First-principles data

| Compound | Space group | Theory | Result |
|---|---|---|---|
| Fe$_4$MnZnO$_8$ | F$\bar{4}$3m, no. 216 | r²SCAN+U | largest longitudinal piezoelectric strain coefficient 0.9 pC/N; largest longitudinal piezoelectric stress coefficient 0.15 C/m²; largest transverse coefficient e31,f of a clamped film 0.14 C/m²; hydrostatic piezoelectric coefficient 0.0 pC/N; largest piezoelectric shear coefficient 1.5 pC/N |
| MoFeLaCaO$_6$ | Pc, no. 7 | r²SCAN+U | largest longitudinal piezoelectric strain coefficient 2.8 pC/N; largest longitudinal piezoelectric stress coefficient 0.30 C/m²; largest transverse coefficient e31,f of a clamped film 0.51 C/m²; hydrostatic piezoelectric coefficient 0.4 pC/N; largest piezoelectric shear coefficient 4.4 pC/N |
| MoO$_5$P | Cc, no. 9 | r²SCAN+U | largest longitudinal piezoelectric strain coefficient 19.9 pC/N; largest longitudinal piezoelectric stress coefficient 1.92 C/m²; largest transverse coefficient e31,f of a clamped film 1.40 C/m²; hydrostatic piezoelectric coefficient 10.4 pC/N; largest piezoelectric shear coefficient 19.6 pC/N |
| V$_4$CoNiO$_{12}$ | C2, no. 5 | r²SCAN+U | largest longitudinal piezoelectric strain coefficient 0.9 pC/N; largest longitudinal piezoelectric stress coefficient 0.08 C/m²; largest transverse coefficient e31,f of a clamped film 0.10 C/m²; hydrostatic piezoelectric coefficient 0.5 pC/N; largest piezoelectric shear coefficient 1.7 pC/N |
| Cr$_8$Fe$_3$MgO$_{16}$ | P$\bar{4}$m2, no. 115 | r²SCAN+U | largest longitudinal piezoelectric strain coefficient 0.5 pC/N; largest longitudinal piezoelectric stress coefficient 0.09 C/m²; largest transverse coefficient e31,f of a clamped film 0.14 C/m²; hydrostatic piezoelectric coefficient 0.0 pC/N; largest piezoelectric shear coefficient 1.4 pC/N |
| V3MoO6 | R3 | r²SCAN+U | largest longitudinal piezoelectric strain coefficient 2.4 pC/N; largest longitudinal piezoelectric stress coefficient 0.60 C/m²; largest transverse coefficient e31,f of a clamped film 1.23 C/m²; hydrostatic piezoelectric coefficient 2.3 pC/N; least principal strain coefficient in a field along the polar axis 0.5 pC/N; largest piezoelectric shear coefficient 17.4 pC/N |
| ZnNi3B4O10 | P1, no. 1 | r²SCAN+U | largest longitudinal piezoelectric strain coefficient 4.8 pC/N; largest longitudinal piezoelectric stress coefficient 0.40 C/m²; largest transverse coefficient e31,f of a clamped film 0.69 C/m²; hydrostatic piezoelectric coefficient 2.4 pC/N; largest piezoelectric shear coefficient 10.5 pC/N |
| Ba2VSi2O8 | P4bm | r²SCAN+U | largest longitudinal piezoelectric strain coefficient 10.4 pC/N; largest longitudinal piezoelectric stress coefficient 0.82 C/m²; largest transverse coefficient e31,f of a clamped film 0.54 C/m²; hydrostatic piezoelectric coefficient 6.1 pC/N; least principal strain coefficient in a field along the polar axis -0.8 pC/N; largest piezoelectric shear coefficient 22.5 pC/N |
| CrInCl$_6$ | C2, no. 5 | DFT-r2SCAN | largest longitudinal piezoelectric strain coefficient 2.4 pC/N; largest longitudinal piezoelectric stress coefficient 0.08 C/m²; largest transverse coefficient e31,f of a clamped film 0.11 C/m²; hydrostatic piezoelectric coefficient 1.2 pC/N; least principal strain coefficient in a field along the polar axis -2.19 pC/N; largest piezoelectric shear coefficient 5.5 pC/N |
| NaO$_3$ | Imm2, no. 44 | DFT-r2SCAN | largest longitudinal piezoelectric strain coefficient 20.5 pC/N; largest longitudinal piezoelectric stress coefficient 0.45 C/m²; largest transverse coefficient e31,f of a clamped film 0.50 C/m²; hydrostatic piezoelectric coefficient 4.2 pC/N; least principal strain coefficient in a field along the polar axis -12.47 pC/N; largest piezoelectric shear coefficient 30.4 pC/N |
| Sn$_2$Ni$_5$Li$_5$O$_{12}$ | C2, no. 5 | r²SCAN+U | largest longitudinal piezoelectric strain coefficient 1.7 pC/N; largest longitudinal piezoelectric stress coefficient 0.36 C/m²; largest transverse coefficient e31,f of a clamped film 0.31 C/m²; hydrostatic piezoelectric coefficient 1.0 pC/N; least principal strain coefficient in a field along the polar axis -0.98 pC/N; largest piezoelectric shear coefficient 2.6 pC/N |
| Fe$_8$La$_4$Ca$_3$Ba$_9$O$_{30}$ | P1, no. 1 | r²SCAN+U | largest longitudinal piezoelectric strain coefficient 3.4 pC/N; largest longitudinal piezoelectric stress coefficient 0.39 C/m²; largest transverse coefficient e31,f of a clamped film 0.49 C/m²; hydrostatic piezoelectric coefficient 2.1 pC/N; largest piezoelectric shear coefficient 7.07 pC/N |